Calculated properties

1. aminated m-HfO2(001) (3.8 μ-NH2/nm², 3.8 μ-OH/nm²) + 1.9 adsorbed HF/nm², surface unit cell of 1.05 nm²: r2SCAN+rVV10 (remark: a rebuilt layer, which a real surface needn't reach; the starting surface has a lower form) highest occupied state of the slab relative to the vacuum level -5.23 eV, slab EC relative to the vacuum level -1.09 eV
2. bare Pt(111), one impact of a neutral 14.3 eV Xe atom, incident at 45° from the normal, on a line that passes 1.71 Å from Pt at the top and 0.47 Å from Pt at the top, slab at 0 K: r2SCAN molecular dynamics (remark: one trajectory, not a mean) E_kin of the remaining atoms at the final time step (308 fs) 2.52 eV, potential energy change at the end of the simulation (308 fs) 2.62 eV, energy dissipated by the damping representing the surrounding solid by the end of the 308 fs run 1.43 eV
3. an O vacancy in a stack of monoclinic HfO2(010) between W(110) electrodes, 1.7 Å from the electrode's outer plane at interface 1, at a site bonded to 1 Hf + 2 W, 9.4×10¹³ per cm²: LAK (remark: one site in one model; not checked against measurements) formation energy at the metal gate Fermi level, chemical potential from O2 molecules 4.46 eV, E_scav(O), this site → interstitial in the electrode interior (negative = exothermic) 5.26 eV, segregation energy of this site's O to the nearer interface (negative = segregation favored) -0.41 eV
4. (CH3)3CNH2(ads) on Si-terminated WSi2(112), tetragonal phase: detailed balance with unit sticking on r2SCAN+rVV10//rev-vdW-DF2 (remark: the same calculation in rev-vdW-DF2 missed its lab check on binding energies) log10 k_des (s⁻¹) at 200 °C 1.6, log10 k_des (s⁻¹) at 300 °C 4.3, log10 k_des (s⁻¹) at 400 °C 6.1
5. (001)-oriented rock-salt MgO/BeO superlattice, 3 cation planes alternating with 1, P21 cell under zero external stress: r2SCAN+rVV10 (remark: not checked against measurements; functionals give different space groups) VBM O fraction 0.97, fractional contribution of oxygen to the conduction band edge 0.49, fractional contribution of magnesium to the conduction band edge 0.31, fractional contribution of beryllium to the conduction band edge 0.20
6. a regular Zn-O bond near the interface of amorphous SiO2 on amorphous InGaZnO4, 0.6 Å into the amorphous SiO2 from interface 1, total charge 0, reaction: Zn-O + H2 → Zn-H + H-O: r2SCAN + harmonic transition-state theory (remark: one path at one site in one model; only H's modes are counted; no tunnelling; not checked against measurements) H/D KIE for the forward step at 125 °C 1.1, H/D KIE for the forward step at 400 °C 1.5, ratio of reverse rate constants for H and D, kr(H)/kr(D), at 125 °C 2.2, ratio of reverse rate constants for H and D, kr(H)/kr(D), at 400 °C 1.8
7. 3C-carborundum (F-43m), Ti-for-Si substitution (Ti_Si), charge q = 0, n_def = 1×10²⁰ cm⁻³: r2SCAN + T-matrix and Boltzmann transport (remark: this method missed its lab check; may not be converged in the phonon mesh) loss of lattice thermal conductivity (LTC) at 300 K 44 %, added lattice thermal resistivity Δ(1/κL) at 300 K 1.6 m K/kW
8. polar orthorhombic (Pca21) ZrO2 with Sc on 6.25% of the cation sites and compensating vacancies on 1.56% of the O sites, stress-free, one quasi-random Zr30Sc2O63 cell, single domain, axis 1 the long one and 3 along the polarization as counted from fluorite: r2SCAN+rVV10 (remark: not checked against measurements) elastic modulus C44 81 GPa, elastic modulus C55 81 GPa, elastic modulus C66 115 GPa